Calculated properties

When Co₃Cu₃Ni₂ (P2/m) is calculated with EAM (force field), the Voigt–Reuss–Hill shear modulus is 68.95 GPa, the Young's modulus (Voigt–Reuss–Hill average) is 180.8 GPa, the maximum phonon frequency at Γ (simulation cell) is 306.2 cm^-1, the mixing energy relative to Co₃Ni₅ and Co₃Cu₅ in the P2/m structure is 9.079 meV/atom, the polycrystalline Poisson's ratio ν (Hill average) is 0.311 and the polycrystalline longitudinal sound velocity is 5.313 km s⁻¹.

We ran r²SCAN+SOC on Y₂Sc₃SiTe₅ (C2/m) (remark: doubtful: it includes the strain energy of another functional's geometry) and found that its mixing energy relative to Sc₅SiTe₅ and Y₅SiTe₅ in the C2/m structure is 20.38 meV/atom.

We ran r2SCAN on the (101) NbSiSb surface (P4/nmm) (13.3 Å film) and found that its work function φ is 4.79 eV.

When the (100) CaRhNiSi₂ surface (I4̄m2) (7.9 Å film) is calculated with LDA, the work function φ is 4.29 eV.

When ordered SrMg₀.₅Zn₀.₅ (Fm3̄m) is calculated with SevenNet-0 (machine-learned potential), the ΔHf is -0.10 eV atom⁻¹.

We ran WC on Mg₃PdAl₃SnGe (P6̄) and found that its average volume per atom is 18.7 Å^3/atom.

When a neutral indium vacancy defect (6-fold site) in Ba₃Mg₂In₇ (C2/m) (36-atom cell) is calculated with PBEsol, the mean density of states in a window of roughly ±0.4 eV centred on EF is 0.488 states/eV per atom.

When Hg₃S₂Se (Cc) is calculated with PBEsol, the Voigt–Reuss–Hill shear modulus is 15.13 GPa, the Young's modulus (Voigt–Reuss–Hill average) is 41.72 GPa, the polycrystalline Poisson's ratio ν (Hill average) is 0.378, the polycrystalline longitudinal sound velocity is 3.150 km s⁻¹, the polycrystalline shear wave velocity is 1.394 km s⁻¹ and the θD from the mean sound velocity is 157.2 K.

When silver at the magnesium position in MgYRh (Pnma) (1 in 8) is calculated with HSE06, the substitution energy E_sub is 0.29 eV.

When Cu substituting for Bi in rhombohedral BiAlO3 (R3c) (1 in 8) is calculated with r²SCAN+rVV10, the substitution energy E_sub is 3.64 eV.

We ran HSE06 on YCuO₂ (C2/m) and found that its theoretical band gap Eg is 3.98 eV. When YCuO2 (phase not stated) is measured, the optical gap is 3.5 eV.

When the (001) FeAl₅ surface (Pmma) (20.8 Å film) is calculated with LDA, the work function φ is 4.38 eV.

We ran LDA on the (11-20) surface of NaHgF3 (R3c) (11.7 Å film) (remark: doubtful: it includes the strain energy of another functional's geometry) and found that its surface energy γ is 0.43 J m-2.

When sulfur at the oxygen position in rhombohedral KNbO₃ (R3m) (1 in 21) is calculated with r2SCAN, the substitution energy E_sub is 3.87 eV.

When CaZrMn₄Si₄ (P4/mmm) is calculated with PBEsol, the mean density of states in a window of roughly ±0.4 eV centred on EF is 0.601 states/eV per atom, the spin polarization near the Fermi level is 3.52 % and the maximum atom-resolved spin moment is 1.883 Bohr magnetons.

When Ru₂CoAl₃ (P4/nmm) is calculated with r2SCAN, the mean density of states in a window of roughly ±0.4 eV centred on EF is 0.605 states/eV per atom.